1. Hf3CoRh2Bi3 (Pnma): DFT-r2SCAN largest atomic moment 1.09 μB, magnetisation 0.00 T, size of the spin polarisation at Fermi level 0.00 %, lead of parallel spins over the best other order -11 meV per magnetic atom
2. Cs3CdGaO4 (P212121), temperature: 300, mass of: Cs, mass: 39.1: Boltzmann equation in r²SCAN, with Cs's mass set to 39.1 mean lattice thermal conductivity at 300 K by the Boltzmann equation in r2SCAN, with one element's mass changed 0.86 W/(m K), lattice thermal conductivity in its best direction at 300 K by the Boltzmann equation in r2SCAN, with one element's mass changed 1.28 W/(m K), lattice thermal conductivity in its worst direction at 300 K by the Boltzmann equation in r2SCAN, with one element's mass changed 0.62 W/(m K), ratio of the best direction's lattice thermal conductivity to the worst's at 300 K by the Boltzmann equation in r2SCAN, with one element's mass changed 2.08, mean lattice thermal conductivity with one isotope of each element at 300 K by the Boltzmann equation in r2SCAN, with one element's mass changed 0.87 W/(m K), mean width of the phonons, as a share of their frequency, at 300 K by the Boltzmann equation in r2SCAN, with one element's mass changed 5.78 %
3. BiSbSe3S (Cm), temperature: 600, bands: hse06, carriers: electrons, doping: 19: phonons at Γ and the response to a field (r²SCAN+rVV10) static permittivity, as AMSET was given it 68.2, polar phonon's effective energy 18 meV
4. CdSb2O4 (P42/mbc), temperature: 900, bands: hse06, carriers: holes, doping: 19: r²SCAN's bands fitted to HSE06's (with spin-orbit coupling) band gap of the bands used, in HSE06 with spin-orbit coupling 3.71 eV
5. Tc3Ge (P63/mmc), spin polarization neglected: DFT-r2SCAN computed band gap 0.00 eV
6. Ti2O3 (titanium(III) oxide) (C2/m), spin-orbit: if heavy: r²SCAN with the coupling to phonons Sommerfeld coefficient γ in r2SCAN, with any correction for spin-orbit coupling 3.43 mJ/(mol K²)
7. Co7ZnB4 (Amm2), (100) surface: DFT-r2SCAN work function 4.44 eV
8. MoON (Pmmn): DFT-r2SCAN volume 12.1 Å³/atom
9. VO (vanadium monoxide) (P-6m2): r²SCAN+U net magnetic moment 0.00 μB/atom
10. β1-Cu3Al (Fm-3m): DFT-r2SCAN shear modulus 43 GPa, Young's modulus 118 GPa; vs observed: Cu3Al (bcc, Im-3m): Young's modulus 81.4 GPa (polycrystal, 873 K)
11. As2Te2Se (P21/c), temperature: 600, bands: hse06, carriers: electrons, doping: 19: AMSET without the carriers' screening of phonons (r²SCAN's bands fitted to HSE06's, with spin-orbit coupling) mobility of electrons at 600 K by AMSET 52 cm²/(V s), mobility of electrons at 600 K by AMSET along the second-best axis 45 cm²/(V s), share of polar phonons in the pure crystal's scattering of electrons at 600 K 91 %, rate at which polar phonons scatter electrons in the pure crystal at 600 K 64.1 per ps, mobility with 10¹⁹ electrons per cm³ at 600 K by AMSET 45 cm²/(V s), conductivity with 10¹⁹ electrons per cm³ at 600 K by AMSET 71 S/cm
12. Ag2Hg2AsI3 (Pmc21), spin polarization neglected: DFT-r2SCAN computed least direct gap 0.72 eV